At the PBE level, Pb4Si5Ge3 (P3m1) shows a mass density of 5.871 g/cm3, a mean distance to the closest neighbouring atom of 2.535 Å, a unit-cell parameter a of 4.264 Å, a c-axis length of 21.33 Å, an average distance d_avg from Ge to the 4 nearest atoms of 2.567 Å and an average distance d_avg from Si to the 4 nearest atoms of 2.602 Å.
At the r2SCAN level, Pd₃TaTi₂Si₂Ge (Pm) shows a mass density of 8.858 g/cm3, a mean distance to the closest neighbouring atom of 2.514 Å, a unit-cell parameter a of 6.458 Å, a b of 3.743 Å, a c-axis length of 6.467 Å and a β (conventional cell) of 119.7 degrees.
According to PBEsol, Zn₂Li₂AsP (P4̄m2) has a mass density of 4.315 g/cm3, a mean distance to the closest neighbouring atom of 2.486 Å, an average distance d_avg from P to the 8 nearest atoms of 2.481 Å and an average distance d_avg from As to the 8 nearest atoms of 2.523 Å.
At the r2SCAN level, Ga₆AsP₂Sb₃ (P31m) shows a mass density of 5.128 g/cm3, a mean distance to the closest neighbouring atom of 2.457 Å, a unit-cell parameter a of 7.115 Å, a c-axis length of 6.798 Å, an average distance d_avg from As to the 4 nearest atoms of 2.525 Å and an average distance d_avg from P to the 4 nearest atoms of 2.432 Å.
At the PBEsol level, Sn₃GeO₈ (C222) shows a mass density of 5.958 g/cm3, a mean distance to the closest neighbouring atom of 1.973 Å, a unit-cell parameter a of 5.573 Å, a b of 9.970 Å, a c-axis length of 5.586 Å and an average distance d_avg from Sn to the 6 nearest atoms of 2.062 Å.
At the PBE level, Co₁₂MoNbTa₂ (Imm2) shows a mass density of 11.03 g/cm3, a mean distance to the closest neighbouring atom of 2.480 Å, a unit-cell parameter a of 5.146 Å, a b of 8.255 Å, a c-axis length of 8.914 Å and an average distance d_avg from Nb to the 12 nearest atoms of 2.589 Å.
At the r2SCAN level, Zn₃HgTe₂Se₂ (Cm) shows a mass density of 6.186 g/cm3, a mean distance to the closest neighbouring atom of 2.563 Å, a unit-cell parameter a of 15.76 Å, a b of 4.234 Å, a c-axis length of 7.339 Å and a β (conventional cell) of 117.4 degrees.
According to PBEsol, Zn₂SO (P4/mmm) has a mass density of 5.772 g/cm3, a mean distance to the closest neighbouring atom of 2.293 Å, an average distance d_avg from O to the 6 nearest atoms of 2.343 Å and an average distance d_avg from S to the 6 nearest atoms of 2.343 Å.
According to r2SCAN, NbV3O10 (Pm) has a mass density of 3.352 g/cm3, a mean distance to the closest neighbouring atom of 1.732 Å, a unit-cell parameter a of 4.987 Å, a b of 3.315 Å, a c-axis length of 12.16 Å and a β (conventional cell) of 90.48 degrees.
At the r2SCAN level, Ta2NbVN4 (Amm2) shows a mass density of 11.29 g/cm3, a mean distance to the closest neighbouring atom of 2.171 Å, a unit-cell parameter a of 2.909 Å, a b of 5.655 Å, a c-axis length of 10.04 Å and an average distance d_avg from Nb to the 6 nearest atoms of 2.210 Å.
According to PBE, Pr₃LaMg₈ (P4̄m2) has a mass density of 3.748 g/cm3, a mean distance to the closest neighbouring atom of 3.260 Å, a unit-cell parameter a of 6.194 Å, a c-axis length of 8.733 Å, an average distance d_avg from Pr to the 16 nearest atoms of 3.666 Å and an average distance d_avg from La to the 16 nearest atoms of 3.675 Å.
According to PBEsol, Ni2Pd2GeSi3 (Pm) has a mass density of 7.451 g/cm3, a mean distance to the closest neighbouring atom of 2.347 Å, a unit-cell parameter a of 5.398 Å, a b of 3.421 Å, a c-axis length of 5.880 Å and a β (conventional cell) of 90.06 degrees.
According to PBE, VNbTa₂O₁₀ (Pm) has a mass density of 4.634 g/cm3, a mean distance to the closest neighbouring atom of 1.826 Å, a unit-cell parameter a of 5.657 Å, a b of 3.538 Å, a c-axis length of 11.92 Å and a β (conventional cell) of 91.17 degrees.
According to PBE, AlGa3Sb2As2 (Fmm2) has a mass density of 4.869 g/cm3, a mean distance to the closest neighbouring atom of 2.560 Å, a unit-cell parameter a of 8.460 Å, a b of 8.464 Å, a c-axis length of 11.99 Å and an average distance d_avg from Al to the 4 nearest atoms of 2.592 Å.
According to PBE, In₃Al₅O₁₂ (P1) has a mass density of 5.664 g/cm3, a mean distance to the closest neighbouring atom of 1.935 Å, a unit-cell parameter a of 5.066 Å, a b of 5.219 Å, a c-axis length of 7.448 Å and an average distance d_avg from In to the 6 nearest atoms of 2.238 Å.
At the PBEsol level, In₂LiNaTe₄ (I422) shows a mass density of 5.497 g/cm3, a mean distance to the closest neighbouring atom of 2.974 Å, a unit-cell parameter a of 8.108 Å, a c-axis length of 7.076 Å, an average distance d_avg from Na to the 10 nearest atoms of 3.455 Å and an average distance d_avg from Li to the 10 nearest atoms of 3.455 Å.
At the PBE level, GaAl₃P₃As (Cm) shows a mass density of 3.074 g/cm3, a mean distance to the closest neighbouring atom of 2.392 Å, a unit-cell parameter a of 13.04 Å, a b of 3.935 Å, a c-axis length of 6.810 Å and a β (conventional cell) of 100.1 degrees.
According to r2SCAN+D3(BJ), Sb₃GaS₄Te₂ (Cm) has a mass density of 5.209 g/cm3, a mean distance to the closest neighbouring atom of 2.587 Å, a unit-cell parameter a of 18.13 Å, a b of 3.913 Å, a c-axis length of 7.382 Å and a β (conventional cell) of 94.95 degrees.
At the PBEsol level, Sr2Ca2SnGe (Pmn21) shows a mass density of 3.883 g/cm3, a mean distance to the closest neighbouring atom of 3.166 Å, a unit-cell parameter a of 5.031 Å, a b of 8.177 Å, a c-axis length of 9.288 Å and an average distance d_avg from Sn to the 9 nearest atoms of 3.370 Å.
At the PBE level, Hf3ZrV2Re6 (P3m1) shows a mass density of 14.92 g/cm3, a mean distance to the closest neighbouring atom of 2.754 Å, a unit-cell parameter a of 5.294 Å, a c-axis length of 8.462 Å, an average distance d_avg from Hf to the 16 nearest atoms of 3.114 Å and an average distance d_avg from Zr to the 16 nearest atoms of 3.117 Å.
According to PBEsol, GeSnO₄ (C2) has a mass density of 3.537 g/cm3, a mean distance to the closest neighbouring atom of 1.820 Å, a unit-cell parameter a of 12.98 Å, a b of 5.204 Å, a c-axis length of 9.598 Å and a β (conventional cell) of 132.3 degrees.
According to PBE, L12 Au₃Ag has a mass density of 16.25 g/cm3, a mean distance to the closest neighbouring atom of 2.933 Å, a unit-cell parameter a of 4.148 Å, an average distance d_avg from Ag to the 12 nearest atoms of 2.933 Å and an average distance d_avg from Au to the 12 nearest atoms of 2.933 Å.
According to PBE, GaAl₃As₄ (P4̄3m) has a mass density of 3.969 g/cm3, a mean distance to the closest neighbouring atom of 2.481 Å, a unit-cell parameter a of 5.733 Å, an average distance d_avg from Al to the 4 nearest atoms of 2.480 Å and an average distance d_avg from Ga to the 4 nearest atoms of 2.491 Å.
At the r2SCAN level, Al₃InAs₃Sb (Cm) shows a mass density of 4.370 g/cm3, a mean distance to the closest neighbouring atom of 2.501 Å, a unit-cell parameter a of 13.87 Å, a b of 4.174 Å, a c-axis length of 7.230 Å and a β (conventional cell) of 100.0 degrees.